## orthorhombic Na2TlInI4 in Imma
r2SCAN results
average electron effective mass: 0.46 m_e

## triclinic C9H9ClN2O2 in P-1, ε_biax = +2.4% in the (001) plane, all other strains zero
LDA results
remark: doubtful
average electron effective mass: 2.97 m_e

## Sr2BiNbO6 in C2/m
r2SCAN results
average electron effective mass: 0.50 m_e

## monoclinic Cd3Zn2Te4Se in Cm
HSE06 results
average electron effective mass: 0.11 m_e

## tetragonal Al5As4Sb in I-4, uniaxial strain ε = +0.75% along [001]
r2SCAN results
average electron effective mass: 0.32 m_e

## hexagonal Ba4Ta2O9 in P6_3/m, under 12 GPa
LDA results
remark: doubtful
average electron effective mass: 0.99 m_e

## TiSOCl6 in P-1, -3% biaxial strain in the (001) plane
rev-vdW-DF2 results
average electron effective mass: 2.42 m_e

## tetragonal NiZnC4N4 in P4_2/mcm
r2SCAN results
average electron effective mass: 1.80 m_e